crystal & space group & system & experiment & functional & remark & result \\
\hline
wurtzite InN & P63mc & +1.5% biaxial strain in the (0001) plane & - & r2SCAN meta-GGA & - & strain normal to the (0001) plane -1.204 % \\
Zn4HgCd3Se8 & R3m & pressure: 3 GPa & - & DFT (PBEsol) & doubtful: the gap is so narrow that the bands may be inverted & mean electron effective mass 0.04 m_e \\
antiperovskite SnSr3O & Pm-3m & - & - & N12 & - & volume 27 Å³/atom \\
PtRhFe & I4mm & sheared by +3.6% between the [001] and [100] axes & - & DFT (PBEsol) & not the ground state & calculated band gap 0.0 eV \\
Au5Mn2 & C2/m & AFM, alternating (010) planes & - & DFT (PBEsol) & - & density of states within about 0.4 eV of the Fermi level 0.493 states/eV per atom; largest spin moment on one atom 3.863 μB; energy relative to the ferromagnetic start 111.6 meV per Mn atom \\
NbPt2 & Fd-3m & - & - & HSE06 hybrid DFT & - & Poisson's ratio (Hill average) 0.307; longitudinal speed of sound in a polycrystal 5.098 km/s; transverse speed of sound in a polycrystal 2.691 km/s; elastic Debye temperature 353.2 K \\
tetragonal platinum(II) sulfide & - & - & band gap = 0.64 eV (thermal gap) & HSE06@PBE & - & calculated band gap 1.5 eV \\
PtRb2BrCl2I & Amm2 & - & - & DFT-LDA & - & mean electron effective mass 0.67 m_e \\
WNb2Ge2 & P4/mbm & - & - & PET-OMat-S (machine-learned potential) & - & volume 17 Å³/atom \\
Mn3Si & Pm-3n & at 2 GPa & Mn3Si (DO3, Fm-3m) at ambient pressure: ordered moment = 1.72 μB (for Mn, B site) & DFT-LDA & - & density of states within about 0.2 eV of the Fermi level 1.485 states/eV per atom; spin polarisation near the Fermi level 26.32 %; largest spin moment on one atom 0.405 μB \\
Sn3Pd7 & C2/m & +1% isotropic strain within the (001) plane & - & PET-OMat-S (machine-learned potential) & - & energy relative to the unstrained cell 1.618 meV/atom; mean in-plane stress, positive in tension 1.519 GPa \\
VNb3Te8 & P-6m2 & - & - & r²SCAN+D3(BJ) & - & formation energy -0.5 eV/atom \\
Hf2IrGe2 & P4/mbm & - & - & DFT (PBEsol) & - & volume 17 Å³/atom \\
CuCo & Pmma & pressure: 20 GPa & - & DFT (PBEsol) & - & net magnetic moment 0.8 μB/atom \\
AuCu3Rh2La4 & Cm & -1% isotropic strain within the (001) plane & - & DFT (PBEsol) & - & density of states within about 0.2 eV of the Fermi level 0.631 states/eV per atom; energy relative to the unstrained cell 1.270 meV/atom; mean in-plane stress, positive in tension -0.858 GPa \\
Pd4Ag5 & Immm & -3% biaxial strain in the (100) plane & - & HSE06 hybrid DFT & - & calculated band gap 0.0 eV \\
Bi2Mg4N & I4/mmm & - & - & DFT (PBEsol) & - & bulk modulus 60 GPa \\
PtCo2 & Fd-3m & spins parallel & - & vdW-DF2 & - & net magnetic moment 1.3 μB/atom \\
Al7PSb6 & I-4m2 & - & - & HSE06 hybrid DFT & - & lattice constant a 4.292 Å; lattice constant c 42.45 Å; density 4.037 g/cm³; mean distance to the nearest neighbour 2.616 Å \\
LaAgSbF & P4/nmm & - & - & HSE06 hybrid DFT & - & formation energy -2.0 eV/atom \\
Sn2Zn2SrBa & P-3m1 & -2.4% isotropic strain within the (0001) plane & - & r2SCAN meta-GGA & - & lattice constant a 4.543 Å; lattice constant c 9.773 Å; density 5.637 g/cm³; mean distance to the nearest neighbour 2.940 Å; shortest distance from Zn to its first shell of neighbours 2.623 Å; longest distance from Zn to its first shell of neighbours 2.623 Å \\
Pb2La4O & I4/mmm & -2.4% uniaxial deformation along [100] & - & r2SCAN meta-GGA & - & density of states within about 0.2 eV of the Fermi level 1.104 states/eV per atom; energy relative to the unstrained cell 4.448 meV/atom; uniaxial stress, positive in tension -2.180 GPa \\
HfH2S2 & C2/m & - & - & r²SCAN+D3(BJ) & - & density 4.293 g/cm³; mean distance to the nearest neighbour 1.819 Å; lattice constant a 6.274 Å; lattice constant b 3.624 Å; β of the conventional cell 91.11 °; mean distance from the S site to its 3 nearest neighbours 2.535 Å \\
V2SnTe4 & C2/m & - & - & DFT (PBEsol) & - & formation energy -0.3 eV/atom \\